Computed values

HfSiC2 [Cm] was studied in DFT-PBEsol, where its energy of formation equals -0.1 eV/atom.
Within DFT (r2SCAN), NaRbO2 [Imm2] is found to have a mean electron mass of 0.72 m_e.
Ta6Nb [R-3] was studied in hybrid DFT (HSE06), where its density of states within about 0.2 eV of the Fermi level equals 1.058 states/eV per atom.
Within rVV10, Sn2GeS3Se3 [P3m1] is found to have a shear modulus (Hill average) of 15.87 GPa, a Young's modulus (Hill average) of 41.47 GPa, an elastic constant C11 of 99.28 GPa, an elastic constant C12 of 35.91 GPa, an elastic constant C13 of 17.50 GPa and an elastic constant C33 of 34.07 GPa.
Sr4AsBiO [I4mm] was studied in HISS, where its volume equals 30 Å³/atom.
Within DFT (r2SCAN), CdZn3Se3Te [Cm] (+1.5% strain applied along the [001] axis) (remark: without LO-TO splitting) is found to have a top optical phonon of 199 cm-1.
Within DFT-PBEsol, RbKCd2As2 [P4mm] is found to have a shear modulus (Hill average) of 15.95 GPa, a Young's modulus (Hill average) of 39.98 GPa, an elastic constant C11 of 66.09 GPa, an elastic constant C12 of 11.92 GPa, an elastic constant C13 of 15.04 GPa and an elastic constant C33 of 35.39 GPa.
rutile SnO2 [P42/mnm] (+2% biaxial strain in the (100) plane) was studied in hybrid DFT (HSE06), where its theoretical band gap equals 2.6 eV. When SnO2 (P42/mnm) is measured, the band gap is 3.5 eV (n-type electrode).